Computed values

* (0001)-oriented β-Si3N4 with surface concentrations of 6.0 × 10¹⁴ OH/cm² and 6.0 × 10¹⁴ NH/cm², Cl atom (bonded to Ta; accepting 2 H bonds from O; one of 5 alike) of intact adsorbed TaCl5, adsorbed at an areal density of 0.67/nm²: r2SCAN+rVV10 (remark: the surface is metastable, as it has a lower form; a bond of the surface opens) chlorine–tantalum bond length 2.50 Å, d_min(H···A) for H-bonds accepted from O 2.06 Å, height relative to the topmost heavy atom of the surface before adsorption 1.8 Å